First-principles data

Calculations on BaVF6 (P-1) with HSE06 yield a calculated smallest direct band-gap energy Eg,dir of 3.35 eV.

With r2SCAN, we obtain for VPd₆Ag₅ (Cmmm) a nearest-neighbour V–Pd distance of 2.70 angstrom and a nearest-neighbour Pd–Ag distance of 2.73 angstrom.

With r2SCAN, we obtain for Li₄Sr₂PbSn (Pmm2) an imaginary part of the dielectric constant due to interband transitions at 0.5 eV of 0.44, an imaginary part of the dielectric constant due to interband transitions at 0.75 eV of 1.7, an imaginary part of the dielectric constant due to interband transitions at 1 eV of 2.4, an imaginary part of the dielectric constant due to interband transitions at 1.25 eV of 2.4, an imaginary part of the dielectric constant due to interband transitions at 1.5 eV of 7.2 and an imaginary part of the dielectric constant due to interband transitions at 2 eV of 30.

Calculations on Sr2Ir4AlGe3 (P-4m2) with r2SCAN yield a hyperbolic window width of 0.00 eV and an absorptive part ε2 of the interband dielectric function averaged from 800 to 2500 nm of 36.

Calculations on ScTi₂Rh₃ (P4/mmm) with r2SCAN yield a formation energy from the elements of -0.88 eV atom⁻¹.

Calculations on TiTaNi4 (P4/mmm) with r2SCAN yield a volume per atom of 12.6 Å3/atom.

With r2SCAN, we obtain for Nb3Mo (Fm-3m) an unscreened Drude plasma frequency ħω_p of 8.59 eV, a position of the lowest plasmon resonance of 10.92 eV, a quasi-static Q_LSPR (−ε1/ε2) at 633 nm of 0.12, a solar-weighted absorptance of an optically thick sample of 31 %, a luminous transmittance of a 10 nm thick film of 18 % and an absorptive part ε2 of the interband dielectric function averaged from 800 to 2500 nm of 21.

With r2SCAN, we obtain for Cs2S2O6 (P63mc) an energy separation between the two highest valence bands of 0.14 eV.